Computed values

| Crystal | Symmetry | Case | Method | Lowest q = 0 optical phonon frequency ν_opt (minus sign if imaginary) [cm⁻¹] |
|---|---|---|---|---|
| ordered SnS0.25Te0.75 | R-3m | [11-20] axis strained uniaxially by +1% | DFT-PBEsol | -29.97 |